DFT results

1. a-SiO2 (4.1 OH/nm²), Si atom (bonded to 2 H, and to O of the surface) of intact adsorbed SiH2, coverage = 0.69/nm2: r²SCAN ΔSCF on r²SCAN+rVV10 geometries (remark: not checked against measurements; one small patch, and a learned potential made the glass; the surface is metastable, as it has a lower form; at best metastable, as a reacted form is lower) Si 2p3/2 core-level shift with respect to Si bound to 2 H atoms in gaseous SiH2 -2.13 eV, Si 2p3/2 CLS in the initial-state approximation, relative to Si bonded to 2 H in an isolated SiH2 molecule -0.61 eV, final-state effect on the Si 2p3/2 core-electron binding energy shift from Si bonded to 2 H in gaseous SiH2 -1.52 eV